Simulation summary

Q: What does r2SCAN+rVV10 give for the reaction O-H* + O-SiH2(NEt2)* → (O)2SiH2* + HNEt2 (later ligand exchange; following O-H* + SiH2(NEt2)2 → O-SiH2(NEt2)* + HNEt2; the grafted Si is bonded to one O of the surface) on α-cristobalite SiO2(101) at a hydroxyl coverage of 4.9 nm⁻² (one OH per silanol Si) (cell area 1.63 nm²)?
A: The ZPE correction to the forward activation energy is 0.07 eV and the ΔZPE of the reaction to the separated products is 0.02 eV.